Compound	System	Theory	Remark	Result
aqueous [Mn(C2H5O7P2)(OH)(H2O)3]⁻	octahedral, quintet, ligand bound by 2 phosphoryl O, protonated at alcohol O and phosphoryl O; ligand, in any protonation state: 1-hydroxyethane-1,1-diphosphonate	B3LYP-D4/C-PCM with no outer waters	-	O–H bond length for the most positively charged H 0.972 Å; zero-point vibrational energy 484.7 kJ mol⁻¹; Mn coordination number 6
sinoite (Si₂N₂O)	migration of the Ca interstitial, path: the lowest for long-range travel along one line, charge +2	DFT (r2SCAN)	not checked against measurements	migration energy barrier 1.02 eV; activation volume for migration (positive when the barrier increases with pressure) 2.8 Å3; slope of migration energy vs. tensile biaxial strain in the (001) plane -32 meV/%; dE_m/dε (uniaxial stress ∥ [100], tensile ε > 0) 25 meV/%